Calculated properties

[harmonic transition-state theory on RPBE//rev-vdW-DF2] the reaction Ru(C6H6)(tmm)* → Ru(cyclo[CCHCHCHCHCH])(tmm)* + H* on Ru(0001) precovered with 7.5 NH per nm², 1.59 nm² cell, tmm: trimethylenemethane (remark: the layer has a lower arrangement that the search missed; the barrier may be too high, as the path starts above the reactants' lowest state; may be too fast, as any rise to the separated fragments isn't counted; the reactant is unbound in this method, so this means little): log10 of the rate constant of the forward reaction in s⁻¹ at 200 °C = 10.5, log10 of the rate constant of the forward reaction in s⁻¹ at 300 °C = 10.9, log10 of the rate constant of the forward reaction in s⁻¹ at 400 °C = 11.3
[harmonic transition-state theory on optB88-vdW//rev-vdW-DF2] bond-breaking step C2H5* → CH3* + CH2* on the Al/Cu-terminated (101) slab of θ-CuAl2 (remark: the same calculation in rev-vdW-DF2 missed its lab check on barriers): log10 of the rate constant of the forward reaction in s⁻¹ at 200 °C = -7.1, log10 of the rate constant of the forward reaction in s⁻¹ at 300 °C = -3.6, log10 of the rate constant of the forward reaction in s⁻¹ at 400 °C = -1.1, lg(k_rev/s⁻¹) at 300 °C, site-normalised, unit coverages = -1.2
[harmonic transition-state theory on rev-vdW-DF2] the reaction MoO2Br2* → MoO2Br* + Br* on Mo(110) precovered with 14.3 Al per nm², 1.12 nm² cell (remark: this method missed its lab check on clean surfaces' barriers; an adsorbed state may be short-lived; it may split as it lands; may be too fast, as any rise to the separated fragments isn't counted): log10 of the rate constant of the forward reaction in s⁻¹ at 200 °C = 10.7, log10 of the rate constant of the forward reaction in s⁻¹ at 300 °C = 11.0, log10 of the rate constant of the forward reaction in s⁻¹ at 400 °C = 11.3
[harmonic transition-state theory on rev-vdW-DF2] elementary step cyclo[C(CH3)CCCHCH(O)]* + O* -> cyclo[C(CH2)CCCHCH(O)]* + OH* on the Ir(100) surface (remark: this method missed its lab check on barriers): log10 of the forward rate constant in s⁻¹ at 200 °C, per site at unit coverages = 3.3, log10 of the forward rate constant in s⁻¹ at 300 °C, per site at unit coverages = 4.9, log10 of the forward rate constant in s⁻¹ at 400 °C, per site at unit coverages = 6.1, lg(k_rev/s⁻¹) at 300 °C, site-normalised, unit coverages = 4.4
[harmonic transition-state theory on r2SCAN+rVV10//rev-vdW-DF2] reaction Hf(NH3)Cp2Cl* → Hf(HCl)(NH2)Cp2* on Hf/N-terminated HfN(100) (remark: the same calculation in rev-vdW-DF2 missed its lab check on barriers; only an estimate, as no saddle converged; a reactant or product has no intact minimum): log10 of the rate constant of the forward reaction in s⁻¹ at 200 °C = -9.3, log10 of the rate constant of the forward reaction in s⁻¹ at 300 °C = -5.2, log10 of the rate constant of the forward reaction in s⁻¹ at 400 °C = -2.4
[harmonic transition-state theory on r2SCAN+rVV10//rev-vdW-DF2] reaction Rh(cod)(Cp)* → Rh(cod)* + (Cp)* on Rh(111) precovered with 5.7 NH per nm², 1.57 nm² cell, cod: 1,5-cyclooctadiene (remark: the same calculation in rev-vdW-DF2 missed its lab check on clean surfaces' barriers; the barrier may be too high, as the path starts above the reactants' lowest state; a lower path may have been missed; the slab's lower magnetic state isn't used; may be too fast, as any rise to the separated fragments isn't counted): log10 of the rate constant of the forward reaction in s⁻¹ at 200 °C = -11.6, log10 of the rate constant of the forward reaction in s⁻¹ at 300 °C = -7.3, log10 of the rate constant of the forward reaction in s⁻¹ at 400 °C = -4.3, log10 of the reactive sticking coefficient at 300 °C, neglecting site blocking by the layer = -14.5
[harmonic transition-state theory on r2SCAN+rVV10//rev-vdW-DF2] RuF5* + AlCl3* → AlCl3F* + RuF4* on RuAl(110) (Al/Ru termination) (remark: the same calculation in rev-vdW-DF2 missed its lab check on barriers; the path may rise further; only an estimate, as no saddle converged; the slab's lower magnetic state isn't used; further bonds break past the saddle): log10 of the forward rate constant in s⁻¹ at 200 °C, per site at unit coverages = 13.0, log10 of the forward rate constant in s⁻¹ at 300 °C, per site at unit coverages = 13.0, log10 of the forward rate constant in s⁻¹ at 400 °C, per site at unit coverages = 12.9